1. trigonal Cs2AgRhCl6 (P-3m1): PET-OMAD-S (machine-learned potential) cell volume per atom 28.4 A^3/atom
2. Ba2AlTaO6 (P4/mmm): B3LYP calculated direct gap Eg,dir 2.930 eV
3. hexagonal YZnP (P-6m2): HSE06 average DOS within approximately ±0.2 eV of the Fermi level 0.094 states/eV per atom, Hill shear modulus 54.43 GPa, Hill Young's modulus EH 136.3 GPa, elastic modulus C11 164.8 GPa, elastic modulus C12 77.00 GPa, elastic modulus C13 56.20 GPa
4. orthorhombic InAl2Bi3 (Imm2): r²SCAN+D3(BJ) calculated band-gap energy 0.00 eV
5. rhombohedral PdNi2Sn4 (R-3m), at 12 GPa: MACE-MPA-0 (machine-learned potential) frequency of the lowest Γ-point optical mode (negative values denote imaginary frequencies) 90.27 cm-1
6. CsCl-type CoFe, -3% biaxial strain in the (111) plane: PBEsol frequency of the lowest Γ-point optical mode (negative values denote imaginary frequencies) 243.8 cm-1
7. rhombohedral ordered In0.5Al0.5P0.75Sb0.25 (R3m), -1% biaxial strain in the (11-20) plane: PET-OMat-S (machine-learned potential) cell volume per atom 25.5 A^3/atom
8. tetragonal CdY2Ag (P4/mmm): HSE06 average DOS within approximately ±0.2 eV of the Fermi level 0.601 states/eV per atom, average vF 5.094 10⁵ m/s
9. BiSO (I4/mmm): r2SCAN calculated band-gap energy 0.65 eV
10. rhombohedral PtMn (R-3m): LDA (remark: not the ground state; doubtful) average DOS within approximately ±0.2 eV of the Fermi level 1.261 states/eV per atom, average vF 3.327 10⁵ m/s
11. rhombohedral BaAl2PbO6 (R-3): HSE06 density ρ 5.579 g/cm^3, average nearest-neighbor distance 2.005 Å, lattice parameter a 5.183 Å, lattice parameter c 18.98 Å, average distance from the Al site to its 3 nearest neighbors 1.901 Å
12. tetragonal Sr4PbSe5 (I4/m): MACE-MPA-0 (machine-learned potential) frequency of the lowest Γ-point optical mode (negative values denote imaginary frequencies) 38.04 cm-1